Simulation summary

We ran r2SCAN+D3(BJ) on InB3N2As2 (Pmm2) and found that its ΔEf is 0.27 eV atom⁻¹.

We ran PET-OMAD-S (machine-learned potential) on Pb3Si3N8 (P-6) (on the lattice of Ge3Si3N8) and found that its bulk modulus B is 235 GPa.

We ran hybrid DFT (HSE06) on Au2AgIn2Sn (R3m) (-3.6% biaxial strain in the (0001) plane) and found that its calculated bandgap energy is 0.00 eV.

We ran DFT (r2SCAN) on Nb2MoO8 (Cmm2) (-3.6% uniaxial strain along [010], other dimensions held) and found that its energy difference ΔE with respect to the unstrained lattice is 22.23 meV atom⁻¹ and its σ (uniaxial, tension positive) is -13.74 GPa.